Compound, Symmetry, Case, Theory, Remark, Result
bcc elemental tantalum, -, "migration of the Pd_Ta–V_Ta pair, path: the lowest for long-range travel", r2SCAN meta-GGA, the same calculation in PBEsol missed its lab check, migration volume (positive if pressure raises the barrier) 1.8 Å³; slope of the migration barrier with tensile biaxial strain in the (110) plane (minimum over orientations) -33 meV/%; slope of the migration barrier with tensile biaxial strain in the (110) plane (maximum over orientations) -11 meV/%; slope of the migration barrier with tensile strain under uniaxial stress along [100] -6 meV/%
B1 magnesium monoxide, -, "S_i diffusion, path: the lowest for long-range travel within one plane, charge +2", DFT (PBEsol), a rival form or path lies close; not checked against measurements, migration volume (positive if pressure raises the barrier) -1.9 Å³; slope of the migration barrier with tensile biaxial strain in the (001) plane (minimum over orientations) -118 meV/%; slope of the migration barrier with tensile biaxial strain in the (001) plane (maximum over orientations) 98 meV/%; slope of the migration barrier with tensile strain under uniaxial stress along [110] (minimum over orientations) -86 meV/%; slope of the migration barrier with tensile strain under uniaxial stress along [110] (maximum over orientations) 108 meV/%
wurtzite BeO, P63mc, "Ga migration by the interstitial mechanism, path: the lowest for long-range travel within one plane, charge +1", HSE06 hybrid DFT, a rival form or path lies close; not checked against measurements, migration volume (positive if pressure raises the barrier) 3.0 Å³; slope of the migration barrier with tensile biaxial strain in the (001) plane 74 meV/%; slope of the migration barrier with tensile strain under uniaxial stress along [100] (minimum over orientations) 2 meV/%; slope of the migration barrier with tensile strain under uniaxial stress along [100] (maximum over orientations) 64 meV/%
rock-salt TaC, Fm-3m, "Au migration by the vacancy mechanism, path: the lowest for long-range travel, on Ta's site, paired with a vacancy of Ta", RPBE, a rival form or path lies close; not checked against measurements, migration volume (positive if pressure raises the barrier) 3.5 Å³; slope of the migration barrier with tensile biaxial strain in the (001) plane (minimum over orientations) -162 meV/%; slope of the migration barrier with tensile biaxial strain in the (001) plane (maximum over orientations) -54 meV/%; slope of the migration barrier with tensile strain under uniaxial stress along [100] (minimum over orientations) -94 meV/%; slope of the migration barrier with tensile strain under uniaxial stress along [100] (maximum over orientations) -2 meV/%